{"formula": "clean Si(100) p(2×2) with buckled dimers", "case": "reaction SiH2Cl2 → SiH2Cl* + Cl* (dissociative adsorption), slab area 1.18 nm² per cell", "xc": "transition-state theory on rev-vdW-DF2//r2SCAN+rVV10", "remark": "r2SCAN+rVV10 missed its lab check on barriers; a barrierless path may exist", "log10 of the rate constant of crossing the barrier in s⁻¹ (from the adsorbed state, 400 °C)": 11.2}
{"formula": "α-cristobalite SiO2(101) with 4.9 single silanols per nm²", "case": "reaction Ta-O-H* + TiCl4 → Ta-O-TiCl3* + HCl (next cycle's ligand exchange; following O-H* + TaCl5 → O-TaCl4* + HCl and then O-TaCl4* + H2O → O-TaCl3(OH)* + HCl and then O-TaCl3(OH)* + H2O → O-TaCl2(OH)2* + HCl and then O-TaCl2(OH)2* + H2O → O-TaCl(OH)3* + HCl and then O-TaCl(OH)3* + H2O → O-Ta(OH)4* + HCl; the grafted Ta is bonded to one O and one OH of the surface), 1.63 nm² cell", "xc": "transition-state theory on HSE06-D3(BJ)//r2SCAN+rVV10", "remark": "r2SCAN+rVV10 missed its lab check on barriers", "log10 of the rate constant of crossing the barrier in s⁻¹ (from the adsorbed state, 100 °C)": 1.2, "log10 of the rate constant of crossing the barrier in s⁻¹ (from the adsorbed state, 200 °C)": 3.7, "log10 of the rate constant of crossing the barrier in s⁻¹ (from the adsorbed state, 300 °C)": 5.4, "log10 of the rate constant of crossing the barrier in s⁻¹ (from the adsorbed state, 400 °C)": 6.5}